DFT results

copper scandium gallium sulfide Cu2ScGaS4 [No. 82]
functional: DFT-PBEsol
C33: 111.7 GPa
C44: 23.60 GPa
Poisson's ratio (Hill): 0.389
longitudinal sound velocity vl (polycrystalline): 5.256 km/s
transverse elastic wave velocity in the polycrystal: 2.239 km/s
elastic-constant Debye temperature TD: 281.1 K

PtIr2Cu3 intermetallic [No. 187]
functional: DFT-HSE06
C33: 338.8 GPa
C44: 49.12 GPa
Poisson's ratio (Hill): 0.337
longitudinal sound velocity vl (polycrystalline): 4.659 km/s
transverse elastic wave velocity in the polycrystal: 2.312 km/s
elastic-constant Debye temperature TD: 325.2 K

ZrNiSi [P-62m]
functional: DFT-PBEsol
C33: 287.8 GPa
C44: 129.8 GPa
Poisson's ratio (Hill): 0.290
longitudinal sound velocity vl (polycrystalline): 6.523 km/s
transverse elastic wave velocity in the polycrystal: 3.546 km/s
elastic-constant Debye temperature TD: 481.8 K

RbGaC2O6 [R-3]
functional: DFT-PBEsol
C33: 65.92 GPa
C44: 18.18 GPa
Poisson's ratio (Hill): 0.289
longitudinal sound velocity vl (polycrystalline): 5.284 km/s
transverse elastic wave velocity in the polycrystal: 2.878 km/s
elastic-constant Debye temperature TD: 410.2 K

magnesium lutetium tin oxide MgLu2SnO6 [No. 148]
functional: DFT (LDA)
C33: 174.2 GPa
C44: 63.11 GPa
Poisson's ratio (Hill): 0.271
longitudinal sound velocity vl (polycrystalline): 5.197 km/s
transverse elastic wave velocity in the polycrystal: 2.911 km/s
elastic-constant Debye temperature TD: 421.0 K

RhCu2Al2 intermetallic [No. 156]
functional: DFT-PBEsol
C33: 278.4 GPa
C44: 39.44 GPa
Poisson's ratio (Hill): 0.338
longitudinal sound velocity vl (polycrystalline): 5.573 km/s
transverse elastic wave velocity in the polycrystal: 2.756 km/s
elastic-constant Debye temperature TD: 380.4 K

Sr2AuCu intermetallic [No. 160]
functional: DFT-PBEsol
C33: 27.35 GPa
C44: 6.65 GPa
orientationally averaged unscreened plasma frequency: 3.732 eV
intraband plasma frequency ωp (E ∥ ab): 3.700 eV
bulk resistivity × MFP, directional mean: 20.96 10⁻¹⁶ Ω m²
(ρλ)_ab: 21.41 10⁻¹⁶ Ω m²

SrMgO2 [P3121]
functional: DFT-HSE06
C33: 147.6 GPa
C44: 40.83 GPa
Poisson's ratio (Hill): 0.303
longitudinal sound velocity vl (polycrystalline): 6.218 km/s
transverse elastic wave velocity in the polycrystal: 3.305 km/s
elastic-constant Debye temperature TD: 443.2 K

hafnium zirconium tin telluride HfZrSnTe6 [No. 149]
functional: HSE06+D3(BJ)
C33: 53.48 GPa
C44: 20.47 GPa
Poisson's ratio (Hill): 0.279

CaIrCuSi2 [I-4m2]
functional: DFT-PBEsol
C33: 210.7 GPa
C44: 71.52 GPa
orientationally averaged unscreened plasma frequency: 4.997 eV
intraband plasma frequency ωp (E ∥ ab): 5.139 eV
Drude plasma frequency for light polarized along c: 4.702 eV
bulk resistivity × MFP, directional mean: 12.67 10⁻¹⁶ Ω m²

Hf2TaC3 [P-3m1]
functional: DFT-PBEsol
C33: 534.3 GPa
C44: 232.1 GPa
Poisson's ratio (Hill): 0.196
longitudinal sound velocity vl (polycrystalline): 6.467 km/s
transverse elastic wave velocity in the polycrystal: 3.975 km/s
elastic-constant Debye temperature TD: 574.5 K

tin zirconium chloride SnZrCl6 [No. 148]
functional: DFT-PBEsol
C33: 30.55 GPa
C44: 15.77 GPa
Poisson's ratio (Hill): 0.230
longitudinal sound velocity vl (polycrystalline): 2.984 km/s
transverse elastic wave velocity in the polycrystal: 1.767 km/s
elastic-constant Debye temperature TD: 193.5 K

CaInFeF6 [P312]
functional: DFT-PBEsol
C33: 23.00 GPa
C44: 9.96 GPa
largest on-site spin moment: 4.011 Bohr magnetons
Poisson's ratio (Hill): 0.341
longitudinal sound velocity vl (polycrystalline): 3.469 km/s
transverse elastic wave velocity in the polycrystal: 1.702 km/s

Sr2CaAl [P4mm]
functional: HISS
C33: 27.65 GPa
C44: 17.26 GPa
Poisson's ratio (Hill): 0.207
longitudinal sound velocity vl (polycrystalline): 3.906 km/s
transverse elastic wave velocity in the polycrystal: 2.373 km/s
elastic-constant Debye temperature TD: 227.4 K

NbWMo4 [P3m1]
functional: DFT-PBEsol
C33: 411.1 GPa
C44: 140.8 GPa
orientationally averaged unscreened plasma frequency: 7.864 eV
intraband plasma frequency ωp (E ∥ ab): 7.863 eV
Drude plasma frequency for light polarized along c: 7.867 eV
bulk resistivity × MFP, directional mean: 7.159 10⁻¹⁶ Ω m²

CoCaGeSi2 [No. 107]
functional: DFT-PBEsol
C33: 189.7 GPa
C44: 48.24 GPa
Poisson's ratio (Hill): 0.316
longitudinal sound velocity vl (polycrystalline): 5.924 km/s
transverse elastic wave velocity in the polycrystal: 3.074 km/s
elastic-constant Debye temperature TD: 406.0 K

Ru2CoAl3 intermetallic [No. 123]
functional: DFT-PBEsol
C33: 339.4 GPa
C44: 133.1 GPa
Poisson's ratio (Hill): 0.266
longitudinal sound velocity vl (polycrystalline): 6.952 km/s
transverse elastic wave velocity in the polycrystal: 3.927 km/s
elastic-constant Debye temperature TD: 558.8 K

Nb4Ru intermetallic [No. 166]
functional: DFT-HSE06
C33: 273.0 GPa
C44: 97.64 GPa
highest Γ-point phonon frequency of the simulation cell: 254.6 cm^-1
Poisson's ratio (Hill): 0.344
longitudinal sound velocity vl (polycrystalline): 5.835 km/s
transverse elastic wave velocity in the polycrystal: 2.844 km/s

ZnBaOSe [No. 156]
functional: DFT-PBEsol
C33: 72.32 GPa
C44: 25.11 GPa
Poisson's ratio (Hill): 0.328
longitudinal sound velocity vl (polycrystalline): 3.970 km/s
transverse elastic wave velocity in the polycrystal: 2.010 km/s
elastic-constant Debye temperature TD: 238.3 K

YTiPt intermetallic [No. 129]
functional: DFT-HSE06
C33: 175.7 GPa
C44: 33.27 GPa
Poisson's ratio (Hill): 0.357
longitudinal sound velocity vl (polycrystalline): 4.336 km/s
transverse elastic wave velocity in the polycrystal: 2.046 km/s
elastic-constant Debye temperature TD: 246.6 K

lithium calcium scandium fluoride LiCaScF6 [No. 143]
functional: DFT-PBEsol
C33: 140.3 GPa
C44: 57.33 GPa
Poisson's ratio (Hill): 0.299
longitudinal sound velocity vl (polycrystalline): 6.431 km/s
transverse elastic wave velocity in the polycrystal: 3.441 km/s
elastic-constant Debye temperature TD: 522.9 K

SrCuPtGa2 intermetallic [No. 119]
functional: DFT-PBEsol
C33: 104.7 GPa
C44: 8.95 GPa
orientationally averaged unscreened plasma frequency: 5.468 eV
intraband plasma frequency ωp (E ∥ ab): 5.753 eV
Drude plasma frequency for light polarized along c: 4.846 eV
bulk resistivity × MFP, directional mean: 11.60 10⁻¹⁶ Ω m²

CaOs2Al3 [P4/mmm]
functional: DFT-HSE06
C33: 142.7 GPa
C44: 84.97 GPa
Poisson's ratio (Hill): 0.217
longitudinal sound velocity vl (polycrystalline): 5.253 km/s
transverse elastic wave velocity in the polycrystal: 3.158 km/s
elastic-constant Debye temperature TD: 408.4 K

Ta2Nb2VN5 [P3m1]
functional: DFT-PBEsol
C33: 841.7 GPa
C44: 239.9 GPa
Poisson's ratio (Hill): 0.218
longitudinal sound velocity vl (polycrystalline): 7.844 km/s
transverse elastic wave velocity in the polycrystal: 4.711 km/s
elastic-constant Debye temperature TD: 714.6 K

strontium palladium germanide Sr2Pd3Ge [No. 166]
functional: HSEsol
C33: 159.7 GPa
C44: 11.83 GPa
Poisson's ratio (Hill): 0.367
longitudinal sound velocity vl (polycrystalline): 3.916 km/s
transverse elastic wave velocity in the polycrystal: 1.794 km/s
elastic-constant Debye temperature TD: 222.7 K

CdAsSe3 [No. 148]
functional: rVV10
C33: 34.44 GPa
C44: 9.08 GPa
Poisson's ratio (Hill): 0.300

potassium bismuth fluoride KBiF4 [No. 123]
functional: DFT (LDA)
C33: 95.81 GPa
C44: 23.82 GPa
Poisson's ratio (Hill): 0.322
longitudinal sound velocity vl (polycrystalline): 4.398 km/s
transverse elastic wave velocity in the polycrystal: 2.252 km/s
elastic-constant Debye temperature TD: 300.9 K

yttrium scandium indium nitride YScIn2N4 [No. 123]
functional: DFT-HSE06
C33: 313.1 GPa
C44: 134.9 GPa
Poisson's ratio (Hill): 0.232
longitudinal sound velocity vl (polycrystalline): 7.168 km/s
transverse elastic wave velocity in the polycrystal: 4.235 km/s
elastic-constant Debye temperature TD: 597.3 K

TaNb2Au3 [P4/mmm]
functional: DFT-PBEsol
C33: 287.6 GPa
C44: 127.1 GPa
orientationally averaged unscreened plasma frequency: 6.815 eV
intraband plasma frequency ωp (E ∥ ab): 7.630 eV
Drude plasma frequency for light polarized along c: 4.785 eV
bulk resistivity × MFP, directional mean: 7.050 10⁻¹⁶ Ω m²

strontium calcium sulfide Sr2CaS3 [No. 164]
functional: DFT-PBEsol
C33: 93.92 GPa
C44: 45.14 GPa
Poisson's ratio (Hill): 0.232
longitudinal sound velocity vl (polycrystalline): 5.520 km/s
transverse elastic wave velocity in the polycrystal: 3.261 km/s
elastic-constant Debye temperature TD: 366.7 K

HfCoGe [P4/nmm]
functional: DFT-PBEsol
C33: 337.2 GPa
C44: 83.14 GPa
Poisson's ratio (Hill): 0.273
longitudinal sound velocity vl (polycrystalline): 5.099 km/s
transverse elastic wave velocity in the polycrystal: 2.850 km/s
elastic-constant Debye temperature TD: 383.4 K

CaZnAl [P-62m]
functional: DFT-PBEsol
C33: 92.33 GPa
C44: 54.87 GPa
Poisson's ratio (Hill): 0.217
longitudinal sound velocity vl (polycrystalline): 5.407 km/s
transverse elastic wave velocity in the polycrystal: 3.251 km/s
elastic-constant Debye temperature TD: 390.3 K